YGaNpO6 in P-31c / r²SCAN / distance to the next valence band of its spin 0.00 eV / distance to the valence top of the other spin 0.55 eV
Mg3Au2In in Pmc21 / r²SCAN / volume 19.6 Å³ per atom
KAgMoCl6 in P-31c / r2SCAN+U+rVV10 / band centre from the valence band top (filled shells, Cl 3p) -2.71 eV
TiFeGe2 in Pbam / r²SCAN / bulk modulus 134 GPa
Cs3Br2Cl in Immm / r2SCAN+rVV10 / nearest neighbours (Cs–Cl) 3.48 Å / nearest neighbours (Cs–Br) 3.57 Å
HoPtSi in Pnma / r²SCAN / states at the Fermi level per eV per atom of its element (Ho 5d) 0.47 / states at the Fermi level per eV per atom of its element (Pt 5d) 0.23 / states at the Fermi level per eV per atom of its element (Si 3p) 0.36
FeSi3 in P21/m / r²SCAN / formation energy -0.09 eV per atom
TiPd6Sb in P4/mmm / r²SCAN / field gradient Vzz (Ti) -2.14 ×10²¹ V/m² / field gradient's asymmetry (Ti) 0.00 / quadrupole coupling size (Ti) 12.8 MHz / highest NQR line (Ti) 2.74 MHz / field gradient Vzz (Sb) 2.28 ×10²¹ V/m² / field gradient's asymmetry (Sb) 0.00
RbBeCmF6 in P21/m / r²SCAN / volume 14.6 Å³ per atom
LaRhAg in Cmcm / r²SCAN / permittivity at 633 nm (ε1) -1.6 / permittivity at 633 nm (ε2) 19
sodium in Im-3m / r²SCAN / interband ε2 (3 eV) 0.12 / interband ε2 (5 eV) 0.04
LaZnInS3 in Pnma / r²SCAN / band centre from the valence band top (filled shells, In 5s) -2.86 eV / electrons per atom (filled shells, In 5p) 1.0 / electrons per atom (filled shells, S 3p) 4.8 / band centre from the valence band top (filled shells, S 3p) -2.80 eV